Computed values

| compound | symmetry | system | method | remark | result |
|---|---|---|---|---|---|
| BaCuTeO6 | P312 | (11-20) surface, 5.1 Å film | r2SCAN | - | mean distance to the closest neighbouring atom 1.901 Å; slab thickness d between the centres of the outermost atoms 4.120 Å; min. internuclear distance 1.728 Å |
| cubic BaPbHfNbO6 | F-43m | - | LDA | doubtful: it includes the strain energy of another functional's geometry | ΔE_mix vs. Fm-3m Ba2HfNbO6 and Fm-3m Pb2HfNbO6 1.276 meV atom⁻¹ |
| orthorhombic CaMg3La2Pt4 | C222 | - | vdW-DF-C09 | doubtful: it includes the strain energy of another functional's geometry | ΔE_mix vs. I4/mmm Mg2LaPt2 and I4/mmm Ca2LaPt2 6.851 meV atom⁻¹ |
| monoclinic CuH6N2Br | C2/c | - | r²SCAN0 | - | calculated widest band gap in the vicinity of the Fermi level 4.433 eV; calculated E_gap (HOMO-LUMO) 4.433 eV |